{"formula": "monoclinic hafnium oxide", "case": "substitutional N impurity at the O site next to interstitial H, on O bonded to 3 Hf at 2.08 Å on average, magnetization 1 μB per cell at charge +3 and 0 μB per cell at charge +2, not the lowest-energy form at charge +2", "xc": "DD-r2SCAN", "remark": "one charge is never the lowest (negative U); it has rearranged away from the named sites; the pair isn't bound at some charges; such barriers missed their lab check, and real ones can be far lower", "Marcus barrier for electron capture in charge state +3 [eV]": 1.07}
{"formula": "diamond cubic Si", "sg": "Fd-3m", "case": "Pd on Si's site, net spin 0 μB at charge 0 and 1 μB at charge -1", "xc": "DFT-HSE06", "remark": "the spin is unsure; other motions may carry the capture; the carrier changes its orbital on the way; such barriers missed their lab check, and real ones can be far lower", "Eb (Marcus), hole capture, q = -1 [eV]": 0.90}
{"formula": "wurtzite gallium nitride", "sg": "P63mc", "case": "interstitial Ir, M_tot = 0 μ_B at q = +1, M_tot = 1 μ_B at q = 0", "xc": "HISS", "remark": "a lower electronic state was found; other motions may carry the capture; such barriers missed their lab check, and real ones can be far lower", "Marcus barrier for electron capture in charge state +1 [eV]": 0.01}